Computed values

PBE0-D3(BJ)//ωB97X-D3(BJ) gives the gas-phase ligand exchange MoH2(EtCp)2 + Al(CH3)3 → MoH(EtCp)2(CH3) + AlH(CH3)2 (remark: not checked against measurements) a H(TS) − H(separated reactants) at 298 K on the singlet (S = 0) surface of 137.3 kJ/mol.
ωB97M-V//ωB97X-D3(BJ) gives the vapor-phase oxidative addition (OA) step Rh(CH2CHCH2)(CO)2 + H2S → RhH(CH2CHCH2)(SH)(CO)2 (remark: this method missed its lab check on activation energies) a H(TS) − H(separated reactants) at 298 K on the singlet (S = 0) surface of 62.0 kJ/mol.
PBE0-D3(BJ)//ωB97X-D3(BJ) gives the gas-phase reaction SiH2ClN(CH3)2 + HCl → SiHCl2N(CH3)2 + H2 (remark: the same calculation in ωB97M-V missed its lab check on activation energies) a H(TS) − H(separated reactants) at 298 K on the singlet (S = 0) surface of 111.2 kJ/mol.
PBE0-D3(BJ)//ωB97X-D3(BJ) gives the gas-phase protolysis InCp + HCl → InCl + CpH (remark: the same calculation in ωB97M-V missed its lab check on activation energies) a H(TS) − H(separated reactants) at 298 K on the singlet (S = 0) surface of 20.6 kJ/mol.
r2SCAN-D4//ωB97X-D3(BJ) gives the gas-phase reaction Al(C2H5)2(OH) + H2O → Al(C2H5)(OH)2 + C2H6 (remark: the same calculation in ωB97M-V missed its lab check on activation energies) a H(TS) − H(separated reactants) at 298 K on the singlet (S = 0) surface of -31.2 kJ/mol.
ωB97M-V//ωB97X-D3(BJ) gives the gas-phase ligand exchange MoO2(acac)2 + SiH2Cl2 → MoO2(acac)Cl + SiH2ClOC(CH3)(CHC(CH3)(O)) (acac: acetylacetonate) (remark: not checked against measurements; part of the path wasn't followed, so the barrier may be higher) a H(TS) − H(separated reactants) at 298 K on the singlet (S = 0) surface of 80.1 kJ/mol.
PW6B95-D3(BJ)//ωB97X-D3(BJ) predicts that the gas-phase abstraction MoH2(EtCp)2 + CH3 → MoH2(cyclo[C(CHCH3)CHCHCHCH])(EtCp) + CH4 (remark: the same calculation in ωB97M-V missed its lab check on activation energies) has a H(TS) − H(separated reactants) at 298 K on the doublet (S = 1/2) surface of 26.9 kJ/mol.
PBE0-D3(BJ)//ωB97X-D3(BJ) predicts that the gas-phase reaction ReCl5 + H2O2 → Re(OOH)Cl4 + HCl (remark: the same calculation in ωB97M-V missed its lab check on activation energies; strong spin-orbit coupling is left out) has a transition-state enthalpy relative to the separated reactants at 298 K for the triplet pathway of 6.0 kJ/mol.
ωB97M-V//ωB97X-D3(BJ) gives the gas-phase addition pathway from MoOCl3 + HI to Mo(OH)Cl3I (remark: not checked against measurements) a H(TS) − H(separated reactants) at 298 K on the doublet (S = 1/2) surface of 57.6 kJ/mol.
r2SCAN-D4//ωB97X-D3(BJ) gives the gas-phase reaction SiH2Cl2 + CH3SH → SiHCl2SCH3 + H2 (remark: the same calculation in ωB97M-V missed its lab check on activation energies) a H(TS) − H(separated reactants) at 298 K on the singlet (S = 0) surface of 148.4 kJ/mol.
PW6B95-D3(BJ)//ωB97X-D3(BJ) predicts that the gas-phase protolysis AlHCl2 + H2 → AlH2Cl + HCl (remark: the same calculation in ωB97M-V missed its lab check on activation energies; the saddle lies below the separated products) has a H(TS) − H(separated reactants) at 298 K on the singlet (S = 0) surface of 135.3 kJ/mol.
PW6B95-D3(BJ)//ωB97X-D3(BJ) gives the gas-phase protolysis ZrClI3 + HI → ZrI4 + HCl (remark: the same calculation in ωB97M-V missed its lab check on activation energies) a H(TS) − H(separated reactants) at 298 K on the singlet (S = 0) surface of 28.6 kJ/mol.
ωB97M-V//ωB97X-D3(BJ) predicts that the gas-phase protolysis Ir(MeCp)(cod) + N2H4 → Ir(NH2NH)(cod) + MeCpH (MeCpH: 1-methylcyclopentadiene, cod: 1,5-cyclooctadiene) (remark: this method missed its lab check on activation energies; the saddle lies below the separated products) has a H(TS) − H(separated reactants) at 298 K on the singlet (S = 0) surface of 135.3 kJ/mol.
PW6B95-D3(BJ)//ωB97X-D3(BJ) predicts that the gas-phase reaction Ta(NH2)2I3 + NH3 → Ta(NH2)3I2 + HI (remark: the same calculation in ωB97M-V missed its lab check on activation energies; the saddle lies below the separated products) has a H(TS) − H(separated reactants) at 298 K on the singlet (S = 0) surface of 28.2 kJ/mol.
ωB97M-V//ωB97X-D3(BJ) predicts that the gas-phase abstraction Zr(N(CH3)2)4 + CH3 → Zr(CH3NCH2)(N(CH3)2)3 + CH4 (remark: this method missed its lab check on activation energies) has a H(TS) − H(separated reactants) at 298 K on the doublet (S = 1/2) surface of 32.5 kJ/mol.
PBE0-D3(BJ)//ωB97X-D3(BJ) predicts that the gas-phase reaction Hf(CH3O)3Cp + SiH(OSiH3)3 → Hf(Si(OSiH3)3)(CH3O)3 + CpH (second reactant: a molecular model of a hydride; surface modeled: silica) (remark: not checked against measurements; another of the model's groups binds in the highest saddle, which may lie too low) has a H(TS) − H(separated reactants) at 298 K on the singlet (S = 0) surface of 224.3 kJ/mol.
CCSD(T)//ωB97X-D3(BJ) gives the gas-phase addition pathway from WO2Cl2 + GeH4 to W(GeH3O)(OH)Cl2 (remark: not checked against measurements; strong spin-orbit coupling is left out; its basis overbinds saddles with such heavy atoms, so the barrier is probably too low) a H(TS) − H(separated reactants) at 298 K on the singlet (S = 0) surface of 210.8 kJ/mol.
r2SCAN-D4//ωB97X-D3(BJ) predicts that the gas-phase ligand exchange Sb(N(CH3)2)3 + SiH2Cl2 → Sb(N(CH3)2)2Cl + SiH2ClN(CH3)2 (remark: not checked against measurements; part of the path wasn't followed, so the barrier may be higher; a lower saddle may exist) has a H(TS) − H(separated reactants) at 298 K on the singlet (S = 0) surface of 7.2 kJ/mol.
r2SCAN-D4//ωB97X-D3(BJ) gives the O-atom transfer IrCl(CO)2(g) + N2O(g) → IrOCl(CO)2(g) + N2(g) (remark: the same calculation in ωB97M-V missed its lab check on activation energies; strong spin-orbit coupling is left out; a far lower saddle may exist) a transition-state enthalpy relative to the separated reactants at 298 K for the triplet pathway of 174.3 kJ/mol.
r2SCAN-D4//ωB97X-D3(BJ) predicts that the gas-phase reaction ZrCl4 + PH3 → Zr(PH2)Cl3 + HCl (remark: the same calculation in ωB97M-V missed its lab check on activation energies; the saddle lies below the separated products) has a H(TS) − H(separated reactants) at 298 K on the singlet (S = 0) surface of 130.1 kJ/mol.
CCSD(T)//ωB97X-D3(BJ) predicts that the gas-phase abstraction SiH(CH3)3 + CH3 → SiH(CH2)(CH3)2 + CH4 (remark: the same calculation in ωB97M-V missed its lab check on activation energies) has a H(TS) − H(separated reactants) at 298 K on the doublet (S = 1/2) surface of 52.8 kJ/mol.
ωB97M-V//ωB97X-D3(BJ) predicts that the gas-phase protolysis Si(CH3)(N(CH3)2)(OCH3)2 + CH3OH → Si(N(CH3)2)(OCH3)3 + CH4 (remark: this method missed its lab check on activation energies) has a H(TS) − H(separated reactants) at 298 K on the singlet (S = 0) surface of 159.3 kJ/mol.
CCSD(T)//ωB97X-D3(BJ) gives the gas-phase ligand-exchange reaction SnH3Cl + BH3 → SnH4 + BH2Cl (remark: not checked against measurements; its basis overbinds saddles with such heavy atoms, so the barrier is probably too low) a H(TS) − H(separated reactants) at 298 K on the singlet (S = 0) surface of 7.9 kJ/mol.
PBE0-D3(BJ)//ωB97X-D3(BJ) predicts that the gas-phase ligand exchange GaH(C2H5)2 + SiH4 → GaH2(C2H5) + SiH3CH2CH3 (remark: not checked against measurements) has a H(TS) − H(separated reactants) at 298 K on the singlet (S = 0) surface of 94.0 kJ/mol.
ωB97M-V//ωB97X-D3(BJ) (ωB97X-V for some structures) gives the gas-phase insertion RuOF4 + SiF2 → RuO(SiF3)F3 (remark: this method missed its lab check on activation energies) a H(TS) − H(separated reactants) at 298 K on the singlet (S = 0) surface of 0.0 kJ/mol.
ωB97M-V//ωB97X-D3(BJ) predicts that the gas-phase protolysis MoHCp2F + HF → MoCp2F2 + H2 (remark: this method missed its lab check on activation energies) has a H(TS) − H(separated reactants) at 298 K on the singlet (S = 0) surface of 169.7 kJ/mol.
ωB97M-V//ωB97X-D3(BJ) predicts that the gas-phase protonolysis of (MeCp)Rh(chd) by PH3, giving Rh(PH2)(chd) and MeCpH (MeCpH: 1-methylcyclopentadiene, chd: 1,3-cyclohexadiene) (remark: this method missed its lab check on activation energies; the saddle lies below the separated products) has a H(TS) − H(separated reactants) at 298 K on the singlet (S = 0) surface of 131.8 kJ/mol.
r2SCAN-D4//ωB97X-D3(BJ) predicts that the vapor-phase oxidative addition (OA) step Ru(PF3)4 + CH4 → RuH(CH3)(PF3)4 (remark: the same calculation in ωB97M-V missed its lab check on activation energies) has a H(TS) − H(separated reactants) at 298 K on the singlet (S = 0) surface of 12.2 kJ/mol.
PBE0-D3(BJ)//ωB97X-D3(BJ) predicts that the gas-phase abstraction Si(CH3)4 + CH3 → Si(CH2)(CH3)3 + CH4 (remark: the same calculation in ωB97M-V missed its lab check on activation energies) has a H(TS) − H(separated reactants) at 298 K on the doublet (S = 1/2) surface of 36.3 kJ/mol.
CCSD(T)//ωB97X-D3(BJ) predicts that the gas-phase protolysis MoOCl2F2 + HF → MoOClF3 + HCl (remark: the same calculation in ωB97M-V missed its lab check on activation energies; its basis overbinds saddles with such heavy atoms, so the barrier is probably too low) has a H(TS) − H(separated reactants) at 298 K on the singlet (S = 0) surface of 23.5 kJ/mol.
ωB97M-V//ωB97X-D3(BJ) (ωB97X-V for some structures) predicts that the gas-phase ligand-exchange reaction Co(CH2CHCH2)(CO)3 + AlH(CH3)2 → CoH(CO)3 + Al(CH2CHCH2)(CH3)2 (remark: not checked against measurements; the saddle lies below the separated products) has a H(TS) − H(separated reactants) at 298 K on the singlet (S = 0) surface of 45.5 kJ/mol.
PBE0-D3(BJ)//ωB97X-D3(BJ) gives the gas-phase protolysis Ir(EtCp)(CO)2 + HI → IrI(CO)2 + EtCpH (EtCpH: 1-ethylcyclopentadiene) (remark: the same calculation in ωB97M-V missed its lab check on activation energies) a H(TS) − H(separated reactants) at 298 K on the singlet (S = 0) surface of 76.4 kJ/mol.